Compound & Space group & Functional & Result \\
\hline
Al$_7$ZnSr$_2$ & No. 115 & r²SCAN & mean Bader charge (Sr) 1.33 e; mean Bader charge (Zn) -0.76 e; mean Bader charge (Al) -0.27 e \\
Ga$_3$Cu$_4$Mg$_2$ & No. 64 & r²SCAN & mean Bader charge (Mg) 1.58 e; mean Bader charge (Cu) -0.64 e; mean Bader charge (Ga) -0.20 e \\
C$_9$H$_5$Cl$_3$N$_2$O & No. 14 & r2SCAN+rVV10 & mean Bader charge (C) 0.30 e; mean Bader charge (H) 0.12 e; mean Bader charge (O) -0.78 e; mean Bader charge (N) -0.90 e; mean Bader charge (Cl) -0.23 e \\
Sn$_2$AgCuLa & No. 119 & r²SCAN & mean Bader charge (La) 1.51 e; mean Bader charge (Cu) -0.23 e; mean Bader charge (Ag) -0.47 e; mean Bader charge (Sn) -0.41 e \\
Hg$_3$Cu$_6$Sb$_4$S$_{12}$ & No. 146 & r²SCAN & mean Bader charge (Cu) 0.55 e; mean Bader charge (Hg) 0.55 e; mean Bader charge (Sb) 1.04 e; mean Bader charge (S) -0.76 e \\
TaTlCs$_2$O$_4$ & No. 44 & r²SCAN & mean Bader charge (Cs) 0.85 e; mean Bader charge (Tl) 0.70 e; mean Bader charge (Ta) 2.72 e; mean Bader charge (O) -1.28 e \\
Ti$_2$Mn$_2$BaO$_7$ & No. 44 & r2SCAN+U & mean Bader charge (Ba) 1.62 e; mean Bader charge (Mn) 1.50 e; mean Bader charge (Ti) 2.30 e; mean Bader charge (O) -1.32 e \\
L12 Pt$_3$Mn & - & r²SCAN & mean Bader charge (Mn) 1.12 e; mean Bader charge (Pt) -0.37 e \\
Al3S3I & Pnma & r2SCAN+rVV10 & mean Bader charge (S) -1.59 e; mean Bader charge (I) -0.71 e \\
BaAgS$_2$O$_8$ & No. 2 & r²SCAN & mean Bader charge (Ag) 1.19 e; mean Bader charge (Ba) 1.72 e; mean Bader charge (S) 4.04 e; mean Bader charge (O) -1.37 e \\
C$_8$H$_8$Br$_2$CdN$_2$S$_2$ & No. 2 & r2SCAN+rVV10 & mean Bader charge (N) -1.30 e; mean Bader charge (H) 0.08 e; mean Bader charge (Cd) 1.16 e; mean Bader charge (C) 0.17 e; mean Bader charge (S) 0.33 e; mean Bader charge (Br) -0.63 e \\
AuPd$_2$Ca$_8$ & No. 8 & r²SCAN & mean Bader charge (Ca) 1.08 e; mean Bader charge (Pd) -2.99 e; mean Bader charge (Au) -2.70 e \\
Cs2LaNdSe4 & P2/m & r2SCAN+rVV10 & mean Bader charge (Cs) 0.77 e; mean Bader charge (La) 1.86 e; mean Bader charge (Nd) 1.90 e; mean Bader charge (Se) -1.33 e \\
Mn$_8$ZrSc$_3$ & No. 1 & r²SCAN & mean Bader charge (Sc) 1.43 e; mean Bader charge (Zr) 1.13 e; mean Bader charge (Mn) -0.68 e \\
GaRbCl$_3$ & No. 14 & r2SCAN+rVV10 & mean Bader charge (Rb) 0.88 e; mean Bader charge (Ga) 1.12 e; mean Bader charge (Cl) -0.67 e \\
Ni$_3$FeP$_2$ & No. 72 & r²SCAN & mean Bader charge (Fe) 0.24 e; mean Bader charge (Ni) 0.22 e; mean Bader charge (P) -0.45 e \\